Formula & Case & Theory & Remark & Thermodynamic threshold (T = 0 K) [eV] \\
\hline
the gas-phase dissociative electron attachment e⁻ + MeSH → CH3⁻ + SH & parent molecule: methanethiol & ωB97M-V//ωB97X-D3(BJ) & not checked against measurements & 3.11 \\